DFT results

r²SCAN predicts that Sc₄Rh₂In₅ [P2/m, No. 10] has an elastic shear modulus of 40 GPa and an elastic modulus of 102 GPa.
r²SCAN predicts that Pd₃Cu₃Ga₂ [P4̄m2, No. 115] has an elastic shear modulus of 53 GPa and an elastic modulus of 143 GPa.
r2SCAN+rVV10 gives Ca₂Pd₂Sn [C2/c, No. 15] an elastic shear modulus of 26 GPa and an elastic modulus of 69 GPa.
r2SCAN+U gives Y₁₆WMo₁₅O₄₈ [P1̄, No. 2] an elastic shear modulus of 71 GPa and an elastic modulus of 188 GPa.
r²SCAN predicts that Sr₂Au₃In₂ [Cmcm, No. 63] has an elastic shear modulus of 20 GPa and an elastic modulus of 54 GPa.
r²SCAN gives V₆Cr₃Mn [P2₁/m, No. 11] (ISPIN = 1) an elastic shear modulus of 47.7 GPa and an elastic modulus of 134 GPa.
r2SCAN+rVV10 gives K₈SrPb₃Cl₁₆ [C2/m, No. 12] an elastic shear modulus of 9 GPa and an elastic modulus of 24 GPa.
r2SCAN+rVV10 predicts that Sc₃Ni₂Ir [P4/mmm, No. 123] has an elastic shear modulus of 62 GPa and an elastic modulus of 161 GPa.
r2SCAN+rVV10 predicts that La4Y11S22 [C2/m] has an elastic shear modulus of 36 GPa and an elastic modulus of 94 GPa.
r2SCAN+rVV10 gives Ho5NiBi2 [Pnma] an elastic shear modulus of 35 GPa and an elastic modulus of 89 GPa.
r²SCAN predicts that TaW7 [P4/mmm] has an elastic shear modulus of 147 GPa and an elastic modulus of 381 GPa.
r2SCAN+rVV10 gives magnesite (MgCO3) [R-3c] an elastic shear modulus of 74 GPa and an elastic modulus of 185 GPa. As measured, it has a shear modulus of 68 GPa (magnesite, single crystal, 298 K, isotropic average) and a Young's modulus of 169.7 GPa (magnesite).